Computed values

ordered Sc₀.₇₅In₀.₂₅N (P4/mmm, #123), substitutional C impurity at the N site (CN) (next to 1 In and 5 Sc), 1/16 substitution
functional: r²SCAN+rVV10
substitution energy: 4.07 eV

AlSb (P3m1), Ge substituting for Al, 1 in 18
functional: LDA
remark: doubtful: it includes the strain energy of another functional's geometry
substitution energy: 1.21 eV

Zn₂SiO₄ (I-42d, #122), substitutional Cu impurity at the Zn site (CuZn), 1/8 substitution
functional: GGA-PBE
substitution energy: 2.45 eV

Ta₃CN₂ (P-6m2, #187), substitutional vanadium impurity at the Ta site (next to 6 N), 1/12 substitution
functional: GGA-PBE
substitution energy: 0.34 eV

CuMnSb (I-4m2, #119), substitutional Cd impurity at the Sb site (CdSb), 1/8 substitution
functional: GGA-PBEsol
substitution energy: 0.82 eV

ordered Hf₀.₅Ti₀.₅SeTe (Pm, #6), substitutional Sb impurity at the Te site (SbTe) (next to 1 Hf and 2 Ti), 1/8 substitution
functional: rev-vdW-DF2
substitution energy: 1.11 eV

ordered MoS₀.₅Se₁.₂₅Te₀.₂₅ (P3m1, #156), substitutional P impurity at the S site (PS) (site 1 of 2), 1/6 substitution
functional: PBE+D3(BJ)
substitution energy: 1.47 eV

YCoGa5 (P4/mmm), Mn substituting for Co, 1 in 4
functional: MACE-MPA-0 (machine-learned potential)
substitution energy: 0.78 eV

ordered CsI₀.₅Br₀.₅ (I4/mmm, #139), substitutional Se impurity at the Br site (SeBr), (001)-oriented, in-plane biaxial strain of -0.8%, 1 of 8 sites doped
functional: PET-OMat-S (machine-learned potential)
substitution energy: 2.50 eV

Cd2Mn3Te5 (Cm), Sb substituting for Te (site 4 of 5), 1 in 15
functional: PET-OMat-S (machine-learned potential)
remark: not the ground state
substitution energy: 1.20 eV

InNbSe2Te2 (P2/m), S substituting for Te, 1 in 8
functional: rev-vdW-DF2
remark: doubtful: it includes the strain energy of another functional's geometry
substitution energy: -0.91 eV

PtPdTe₄ (P-3m1, #164), substitutional S impurity at the Te site (STe) (next to 3 Pt), 1/16 substitution
functional: GGA-PBEsol
substitution energy: 0.37 eV